DFT results

## Cu8O7 (Cm), (110) surface, ending in O over 2 Cu, O, O, 2 Cu, O, O, 2 Cu and O and, on the other side, ending in O over 2 Cu and O
r²SCAN results
mean surface energy: 1.11 J/m²
mean tensile surface stress averaged over directions: 0.2 N/m

## Sc<sub>2</sub>Co<sub>3</sub>Ir (0001) surface (No. 166), top layer a half layer of Sc, then Ir and, on the other side, top layer a half layer of Sc, then 3 Co
r²SCAN results
mean surface energy: 2.31 J/m²
mean tensile surface stress averaged over directions: 2.3 N/m